Compound & Space group & System & Theory & Result \\
\hline
Br$_2$I$_2$InLi & No. 10 & +2% biaxial strain in the (100) plane, other dimensions held & PBE+D3(BJ) & mean distance to the nearest neighbour 2.791 Å; shortest distance from I to its first shell of neighbours 2.968 Å; longest distance from I to its first shell of neighbours 2.969 Å \\
Hf3TiO8 & Immm & +3% uniaxial strain along [100], other dimensions held & PBEsol & mean distance to the nearest neighbour 2.030 Å; shortest distance from Ti to its first shell of neighbours 2.002 Å; longest distance from Ti to its first shell of neighbours 2.021 Å \\
nickel oxide (NiO) & - & two-dimensional (2D) nanosheet & PBEsol & mean distance to the nearest neighbour 1.889 Å; height between the outermost atoms 0.000 Å; lattice constant a 2.671 Å; mean distance from the Ni site to its 4 nearest neighbours 1.889 Å \\
intermetallic Sr$_2$CdAlBi$_4$ & No. 119 & -4.5% biaxial strain in the (001) plane, other dimensions held & PBE & mean distance to the nearest neighbour 3.149 Å; shortest distance from Bi to its first shell of neighbours 2.979 Å; longest distance from Bi to its first shell of neighbours 3.422 Å \\
intermetallic Fe$_7$Co & No. 65 & +1.2% shear strain between [010] and [001] & PBE & mean distance to the nearest neighbour 2.457 Å; shortest distance from Co to its first shell of neighbours 2.451 Å; longest distance from Co to its first shell of neighbours 2.464 Å \\
tungsten molybdenum sulfide (WMo$_3$S$_8$) & No. 25 & +5.4% shear strain between [100] and [010] & PBE+D3(BJ) & mean distance to the nearest neighbour 2.398 Å; shortest distance from W to its first shell of neighbours 2.398 Å; longest distance from W to its first shell of neighbours 2.407 Å \\
ZrVSe2Te2 & - & sheet, +2.4% biaxial strain in its plane & PBEsol & mean distance to the nearest neighbour 2.616 Å; height between the outermost atoms 3.359 Å; shortest distance from Te to its first shell of neighbours 2.750 Å; longest distance from Te to its first shell of neighbours 2.906 Å \\
GeSe & - & two-dimensional (2D) nanosheet, -1.5% biaxial strain in its plane & PBEsol & mean distance to the nearest neighbour 2.515 Å; height between the outermost atoms 2.686 Å; shortest distance from Se to its first shell of neighbours 2.515 Å; longest distance from Se to its first shell of neighbours 2.661 Å \\